Compound, Space group, Case, Theory, Remark, Result
CdIn2GeN4, "I-4, No. 82", -, r²SCAN, -, formation energy -0.06 eV per atom
IrBeB, "Pnma, No. 62", -, HSE, -, density 11.90 g/cm³; energy above competing phases 146 meV/atom
KZnGa2P3, "Ama2, No. 40", -, r²SCAN, -, bulk modulus 63 GPa
Ta3WN4, "P-6m2, No. 187", spin-orbit: if heavy, "Ziman's formula (on r²SCAN's electron-phonon coupling, with PBEsol's spin-orbit correction)", -, "rise of the phonon-limited resistivity with temperature at 300 K in r2SCAN, with any correction for spin-orbit coupling 0.460 % per K"
V2MoO8, Cmm2, -, "HSE06, on the structure from r²SCAN+rVV10", -, electronic permittivity in HSE06 5.22
ScFe2Ga, "I4/mmm, No. 139", -, r²SCAN, -, largest atomic moment 2.75 μB; magnetisation 0.00 T; size of the spin polarisation at Fermi level 0.00 %; lead of parallel spins over the best other order -64 meV per magnetic atom
Ge5Te6, "Cc, No. 9", (1 0 0) slab, r²SCAN, may be polar, surface energy 0.22 J/m²
SrPt2Ge2, "P21/c, No. 14", (1 0 1) slab, r²SCAN, -, work function 4.03 eV
MgCoGa4, "Pmma, No. 51", spin-orbit: if heavy, r²SCAN, -, "phonon-limited resistivity at 300 K along the best direction 11.88 μΩ cm; ratio of the highest to the lowest resistivity by direction 2.37; phonon-limited resistivity at 77 K by Ziman's formula in r2SCAN, with any correction for spin-orbit coupling 3.12 μΩ cm; rise of the phonon-limited resistivity with temperature at 300 K in r2SCAN, with any correction for spin-orbit coupling 0.358 % per K; Drude lifetime of the electrons at 300 K in r2SCAN, with any correction for spin-orbit coupling 16.1 fs; plasma energy in r2SCAN, with any correction for spin-orbit coupling 4.04 eV"
Ba2GaPaO6, Fm-3m, temperature: 300, "Boltzmann equation in PET-MAD, on a structure that the potential relaxed and DFT didn't", -, "mean lattice thermal conductivity at 300 K by the Boltzmann equation in a learned potential 5.36 W/(m K); lattice thermal conductivity in its best direction at 300 K by the Boltzmann equation in a learned potential 5.36 W/(m K); lattice thermal conductivity in its worst direction at 300 K by the Boltzmann equation in a learned potential 5.36 W/(m K); ratio of the best direction's lattice thermal conductivity to the worst's at 300 K by the Boltzmann equation in a learned potential 1.00; mean lattice thermal conductivity with one isotope of each element at 300 K by the Boltzmann equation in a learned potential 5.37 W/(m K); mean width of the phonons, as a share of their frequency, at 300 K by the Boltzmann equation in a learned potential 2.41 %"
Ba3GaN3, "P21/c, No. 14", -, HSEsol, -, magnetic moment 0.00 μB per atom
BiVO3, P21/c, -, r²SCAN+U, -, formation energy -1.93 eV per atom